Simulation summary

N12-SX predicts that Y4Sb2PBi [P4/mmm] (remark: doubtful: it includes the strain energy of another functional's geometry) has a ΔE_mix vs. Pm-3m Y4Sb3Bi and Pm-3m Y4P3Bi of 55.49 meV/atom.
HSE06 gives Y4SbP2Bi [P4/mmm] (remark: doubtful: it includes the strain energy of another functional's geometry) a ΔE_mix vs. Pm-3m Y4Sb3Bi and Pm-3m Y4P3Bi of 51.83 meV/atom.